Computed values

| Compound | Symmetry | Case | Functional | Result |
|---|---|---|---|---|
| TiVCN | P4/mmm | neutral N vacancy, 32-atom cell | r2SCAN | average outward movement of the atoms coordinating the defect site 0.094 Å; maximum host-atom displacement 0.120 Å |
| gallium aluminum arsenide GaAl$_{2}$As$_{3}$ | P3m1 | (11$\bar{2}$0) slab, 10.1 Å film | LDA | calculated energy gap 0.76 eV |